compound, case, method, remark, "E_f per adsorbate at 4.2 nm⁻² (average, referenced to CH4(g) and H2(g)) [eV]"
C5H4Me adsorbate layer on the (100) facet of Ir, 1.19 nm² cell, r2SCAN+rVV10//rev-vdW-DF2, "not checked against measurements; a forced packing, past saturation", 5.46